compound	symmetry	system	method	calculated band gap Eg [eV]
C8H2Cl4O4	C2/m	at 4.5 GPa	GW (G₀W₀@PBEsol)	5.16
RaSrO4	C2/m	at 12 GPa	M11	9.58
Cs2LiScCl6	Fm-3m	-	optPBE-vdW	3.73
RuCo3Ag	R3m	at 8 GPa	rSCAN	0.00